Calculated properties

Formula, Space group, Case, Functional, Remark, Result, experiment
CaLa2Te3, No. 164, applied [0001]–[1-100] shear of +5.4%, PBEsol, -, average DOS within approximately ±0.2 eV of the Fermi level 0.486 states/eV per atom; strain-induced change in total energy 13.64 meV per atom; τ_shear 2.555 GPa, -
Cu7In, No. 225, -, vdW-DF-C09, -, mean atomic volume 12.6 Å³ per atom, -
Sc2Zr2BiSb, I4mm, -, r2SCAN, -, average DOS within approximately ±0.2 eV of the Fermi level 0.991 states/eV per atom, -
Cd5S2Se2Te, No. 44, -, r2SCAN, -, calculated density 5.298 g/cm3; ⟨dNN⟩ 2.619 Å; lattice constant a 4.340 Å; b 4.340 Å; unit-cell edge length c 30.35 Å; average Cd-site bond length (4 nearest neighbors) 2.650 Å, -
Rb4MgP2, No. 166, -, r2SCAN, -, mean atomic volume 41.2 Å³ per atom, -
AlB2P3, No. 156, -, HSE06, -, mean atomic volume 14.3 Å³ per atom, -
Ir3Zn, No. 187, using the Co3Zn cell parameters, r2SCAN+rVV10, -, average DOS within approximately ±0.2 eV of the Fermi level 0.642 states/eV per atom; mean Fermi speed 5.529 10⁵ m/s, -
CaScAu2Ga2, No. 164, -, PBEsol, -, elastic constant C33 89.55 GPa; elastic constant C44 32.94 GPa; Hill-averaged Poisson ratio 0.259; longitudinal sound velocity vl (polycrystalline) 3.979 km/s; transverse wave speed cT in a polycrystalline solid 2.269 km/s; Debye temperature ΘD from the average sound velocity 278.4 K, -
Ti5Ir, Cmmm, -, r2SCAN-L, -, computed bandgap 0.00 eV, -
Zn5S2Se2Te, No. 160, -, r2SCAN50, -, computed min. direct gap 3.700 eV, -
Ti3Pt2Si, No. 123, using the Ti3Pt2Ga cell parameters, PBEsol, -, average DOS within approximately ±0.2 eV of the Fermi level 0.911 states/eV per atom, -
V5RhGa2, No. 115, -, r2SCAN, -, lattice constant a 4.712 Å; unit-cell edge length c 4.805 Å; calculated density 7.735 g/cm3; ⟨dNN⟩ 2.417 Å, -
Sr2HfAlO6, Fm-3m, -, PBEsol, -, lowest optical phonon frequency at Γ (imaginary shown as negative) 58.14 1/cm; total EPC strength λ 0.149; conduction-electron mean free path at 300 K 6.785 nm, -
chalcopyrite-type ZnGeP2, -, applied [100]–[001] shear of +3.38%, PBEsol, doubtful, mean electronic dielectric constant ε∞ 12.36; directionally averaged long-wavelength refractive index 3.515, "unstrained ZnGeP2 (chalcopyrite, I-42d): electronic permittivity = 10.07, refractive index = 3.09"
TaTiMo2, No. 12, using the TaWMo2 cell parameters, BEEF-vdW, -, average DOS within approximately ±0.2 eV of the Fermi level 1.233 states/eV per atom; mean Fermi speed 4.210 10⁵ m/s, -
SiSn, Amm2, -, LDA, -, lowest optical phonon frequency at Γ (imaginary shown as negative) 33.93 1/cm, -